{"compound": "YZn2Ga2", "space_group": "I4/mmm", "method": "PBEsol", "DOS near EF (about ±0.2 eV) [states/eV per atom]": 0.231}
{"compound": "SrCa2Au3", "space_group": "P4/mmm", "system": "(110) surface, 12.9 Å film", "method": "HSE06", "DOS near EF (about ±0.2 eV) [states/eV per atom]": 0.604}
{"compound": "V3Ni2", "space_group": "I4/mmm", "method": "r2SCAN", "DOS near EF (about ±0.2 eV) [states/eV per atom]": 0.889}
{"compound": "SrCaAg (110) surface", "space_group": "C2/m", "system": "16.1 Å film", "method": "LDA", "DOS near EF (about ±0.2 eV) [states/eV per atom]": 0.648}
{"compound": "MnCo3Al4 (110) surface", "space_group": "P4/mmm", "system": "8.0 Å film", "method": "PBEsol", "DOS near EF (about ±0.2 eV) [states/eV per atom]": 0.672, "DOS spin polarization near EF [%]": -11.26, "maximum atom-resolved spin moment [μ_B]": 2.814}
{"compound": "Zr6C3O2 (110) surface", "space_group": "C2/m", "system": "14.1 Å film", "method": "BEEF-vdW", "DOS near EF (about ±0.2 eV) [states/eV per atom]": 0.472}
{"compound": "Nb8Ni (100) surface", "space_group": "I4/mmm", "system": "4.8 Å film", "method": "BEEF-vdW", "remark": "doubtful", "DOS near EF (about ±0.2 eV) [states/eV per atom]": 1.379}
{"compound": "CaScTaIr2", "space_group": "I-4m2", "method": "HSE06", "DOS near EF (about ±0.2 eV) [states/eV per atom]": 0.533}
{"compound": "La3Ag4Sn2Ge2 (110) surface", "space_group": "C2/m", "system": "6.5 Å film", "method": "HSE06", "DOS near EF (about ±0.2 eV) [states/eV per atom]": 0.575}
{"compound": "BaGeAs (11-20) surface", "space_group": "P-6m2", "system": "9.2 Å film", "method": "LDA", "DOS near EF (about ±0.2 eV) [states/eV per atom]": 0.375}
{"compound": "1T-NbTe2", "space_group": "P-3m1", "system": "sheet, 2 layers", "method": "LDA", "DOS near EF (about ±0.2 eV) [states/eV per atom]": 0.621}
{"compound": "NiSe (nickel monoselenide)", "space_group": "P63/m", "system": "(0001)-oriented surface, 5.6 Å film", "method": "LDA", "DOS near EF (about ±0.2 eV) [states/eV per atom]": 1.125}